Simulation summary

first transition state in the aqueous cleavage of the Si-Si bond of SiH2(NH2)-SiH3 (a cluster model of silicon-rich nitride) by HF2⁻, 3 further explicit waters, etchant at 1 mol/L, associative path; at this point: Si-F forms | B3LYP-D4/C-PCM | Si-Si bond distance (bond to the leaving group): 2.340 Å | imag. freq. (abs. value): 73 cm^-1 | Si-F distance (forming bond): 2.837 Å | ∠(incoming group···central atom–leaving group): 68 °
NH3 adsorbed on Ir(211) precovered with 1.6 (MeCp) per nm², 1.82 nm² cell | rev-vdW-DF2 (remark: this method missed its lab check on clean surfaces) | energy of adsorption (negative = exothermic): -1.18 eV
Li segregated to the coincidence interface between Cu(111) and Ru(0001), one solute per 0.72 nm² of interface, lattice-matched at 13:12 surface cells with a 16.1° twist, mismatch strain of -2.7% and -2.7% taken up by Ru | RPBE (remark: the same calculation in r2SCAN missed its lab check; an idealized interface, with no sites tried inside the Ru; the conductor would break within itself first) | change in Griffith work of interfacial separation per solute atom (Rice-Wang, negative if embrittling), solute on the ruthenium fracture surface: -0.55 eV
Si-I, Cr_i-Zn_Si complex, spin magnetic moments of 3 and 4 μB in charge states +1 and 0, respectively | DD-r2SCAN (remark: such values missed their lab check) | 0 K emission peak width (FWHM) for capture of a CBM electron by the +1 charge state: 0.10 eV | FWHM at 0 K of the luminescence from hole capture by a centre of charge 0: 0.10 eV
amorphous In-Zn-O with In:Zn = 5:1, O atom (neighbours In at 2.05 Å (which has 5 O), In at 2.06 Å (5 O), In at 2.13 Å (6 O)), no defects, quench #3, broadening = 1 eV, energy calibrated to expt. ZnO peak | LAK with a full core hole on r2SCAN geometries (remark: not checked against measurements; a learned potential made the glass) | peak absorption cross section at the oxygen K edge (1st peak out of 3): 0.91 Mb | O K-edge absorption cross section at the 2nd of 3 peaks: 0.70 Mb | absolute height of the 3rd of 3 oxygen K-edge absorption peaks: 0.57 Mb
reaction MoO2(acac)2* → MoO(acac)2* + O* on Mo(110) precovered with 1.7 acac per nm², 1.75 nm² cell, acac: acetylacetonate | harmonic transition-state theory on optB88-vdW//rev-vdW-DF2 (remark: the same calculation in rev-vdW-DF2 missed its lab check on clean surfaces' barriers; the saddle has no imaginary mode on a rigid slab; the layer rearranges into a higher form than its reference, and a lower one may exist; the search may have missed a lower arrangement of the layer; may be too fast, as any rise to the separated fragments isn't counted) | log10 of the forward rate constant in s⁻¹ at 200 °C: 1.8 | log10 of the forward rate constant in s⁻¹ at 300 °C: 3.7 | log10 of the forward rate constant in s⁻¹ at 400 °C: 5.0 | log10 of the reactive sticking coefficient at 300 °C, neglecting site blocking by the layer: 0.0
rutile TiO2 in P42/mnm, F on O's site next to F on O's site, charge +1, spin 1/2, about C1 symmetry, nucleus: Ti with 6 O at 1.86 to 2.03 Å, 2.87 Å from the atom with the most spin | PBEsol on HSE06 geometries (remark: hardly checked against measurements for such a metal; this charge is never the stable one; much of the isotropic part may be the PAW potential's error; the orbital term is left out, and may be large) | ⁴⁷Ti Fermi contact term a_iso: 3.72 MHz
hydrogen interstitial (H_i) in amorphous In-Ga oxide with In:Ga = 3:1, sample #6, 180 atoms | HISS + transition-state theory with r2SCAN prefactors (remark: a learned potential made the glass; the activation energy is too high, to judge by measurements) | common logarithm of the defect's diffusion coefficient in cm² s⁻¹, charge state +1, 100 °C: -16.3
product complex of the gas-phase ligand exchange Ti(CH3CH(CH3)O)4 + Al(CH3)3 → Ti(CH3CH(CH3)O)3(CH3) + Al(CH3CH(CH3)O)(CH3)2, singlet spin state | ωB97M-V//ωB97X-D3(BJ) (remark: not checked against measurements) | ΔH_298 with respect to the isolated reactants: -176.9 kJ/mol
fluorinated rutile SnO2 (110) facet with 9.3 × 10¹⁴ F atoms/cm², reaction Sn* + F* + Ga(NMe2)3(g) → Sn(NMe2)* + GaF(NMe2)2(g) at a top Sn atom (originally bonded to 5 O and 1 F), in-plane supercell area: 1.29 nm2 | RPBE//r2SCAN+rVV10 (remark: not checked against measurements; a ligand is more a radical than an anion; electrons also move or pair; its electronic state is in doubt; sensitive to the slab's thickness) | ΔE_uptake of the ligand: -0.83 eV
theta-Al2O3, H_i-Mg_Al complex, charge 0, C1 symmetry, local vibrational mode: the highest of 2, mainly a stretch of O-H | HSE06 at r2SCAN's lattice (remark: rough, as the stretch pulls hard on its neighbours) | harmonic vibrational frequency: 3387 cm^-1
surface reaction Al(CH3)ClF* → Al(CH3)F* + Cl* on aluminum-terminated D023-ZrAl3(110) | harmonic transition-state theory on RPBE//rev-vdW-DF2 | log10 of the forward rate constant in s⁻¹ at 200 °C: 11.5 | log10 of the forward rate constant in s⁻¹ at 300 °C: 11.7 | log10 of the forward rate constant in s⁻¹ at 400 °C: 11.9 | log10 k_b (s⁻¹ per site, unit coverages) at 300 °C: 11.2 | log10 of the reaction probability per incident gas molecule at 300 °C: 0.0
zinc-blende GeSi in F-43m, interstitial Au, ordered model, charge +1, no free-carrier scattering, 1e20 defects/cm³ | r2SCAN + T-matrix and Boltzmann transport (remark: this method missed its lab check on dopants that give free carriers; the real, disordered material conducts heat much less well; rough, as an atom is too loosely held to be harmonic) | avg. phonon-defect relaxation rate 1/τ_def (f = 0.5 THz): 0.11 ns⁻¹ | avg. phonon-defect relaxation rate 1/τ_def (f = 1 THz): 120 ns⁻¹ | avg. phonon-defect relaxation rate 1/τ_def (f = 1.5 THz): 62 ns⁻¹ | avg. phonon-defect relaxation rate 1/τ_def (f = 2 THz): 120 ns⁻¹ | avg. phonon-defect relaxation rate 1/τ_def (f = 3 THz): 89 ns⁻¹ | avg. phonon-defect relaxation rate 1/τ_def (f = 4 THz): 100 ns⁻¹
InP in F-43m, #216, F_i at the 90° In-core Shockley partial, Burgers vector 1/6⟨112⟩, line along ⟨110⟩, glide plane (111), core structure: glide set, with the double-period reconstruction, one defect per 16.7 Å of line | dielectric-dependent r2SCAN hybrid on r2SCAN geometries (remark: the same calculation in r2SCAN missed its lab check in Si; includes the potential of a charged line, which depends on the cell) | defect–dislocation binding energy (>0 attractive), Fermi level 64% up the band gap, core charge +1, bulk charge -1: 1.25 eV
Ge_2O≡Ge dangling bond near the Ge(001)/GeO2 interface, 0.9 Å into the Ge from interface 1, total charge 0, reaction: among the atoms of Ge-H + HCl, a step that breaks Ge-H and O-H and forms Ge-Cl and H-H | r2SCAN+rVV10 + transition-state theory with a kT/h prefactor (remark: one path at one site in one model; a more direct path may be much lower; not checked against measurements) | log10 of the forward rate constant (s⁻¹) from the ZPE-corrected barrier at 125 °C: -0.2 | log10 of the forward rate constant (s⁻¹) from the ZPE-corrected barrier at 400 °C: 5.4
monoclinic ZrO2 in P21/c, Sb on Zr's site, net spin 1 μB at charge 0 and 0 μB at charge -1 | HISS (remark: one charge is never the lowest (negative U); the host also self-traps holes; such values missed their lab check) | FWHM at 0 K of the luminescence from hole capture by a centre of charge -1: 0.55 eV